Calculated properties

| formula | space group | functional | energy of mixing from ZrRuFeSn and ZrOsFeSn in the P-43m structure [meV/atom] |
|---|---|---|---|
| Zr₂RuOsFe₂Sn₂ | P-42m | r²SCAN | -1.820 |